DFT results

We ran hybrid DFT (HSE06) on the (Te_Si–Te_Si) defect complex in diamond cubic elemental silicon (charge +1, spin 1/2, about C3v symmetry, nucleus: Si with 4 Si at 2.35 to 2.36 Å, 4.49 Å from the atom with the most spin, mean of 3 alike) (remark: probably depends on the cell's size; the isotropic part lacks core polarization) and found that its ²⁹Si Fermi contact term is -18.3 MHz and its anisotropic ²⁹Si hyperfine constant b (A∥ = a + 2b) is -0.23 MHz.

When Nb on Si's site in β-Si3N4 [P63/m] (charge -1, spin 1, about Cs symmetry, nucleus: Si with 4 N at 1.67 to 1.78 Å, 2.84 Å from the atom with the most spin) is calculated with DD-PBE0 on HSE06 geometries (remark: the isotropic part lacks core polarization), the ²⁹Si Fermi contact term is -17.4 MHz and the anisotropic ²⁹Si hyperfine constant b (A∥ = a + 2b) is -0.43 MHz.

When Co on Si's site in zinc-blende SiGe [F-43m] (an ordered alloy, charge -1, spin 1, about Cs symmetry, nucleus: Si with 4 Ge at 2.39 to 2.41 Å, 3.96 Å from the atom with the most spin) is calculated with PBEsol on HSE06 geometries (remark: the isotropic part lacks core polarization), the ²⁹Si Fermi contact term is -8.91 MHz and the anisotropic ²⁹Si hyperfine constant b (A∥ = a + 2b) is -1.39 MHz.

We ran PBEsol on HSE06 geometries on the (B_C–B_C) defect complex in 3C-carborundum (3C polytype, charge -1, spin 1/2, about C2v symmetry, nucleus: Si with 3 C at 1.89 to 1.91 Å and 1 B at 1.96 Å, 1.96 Å from the atom with the most spin, mean of 2 alike) (remark: the isotropic part lacks core polarization) and found that its ²⁹Si Fermi contact term is -51.9 MHz and its anisotropic ²⁹Si hyperfine constant b (A∥ = a + 2b) is -10.6 MHz.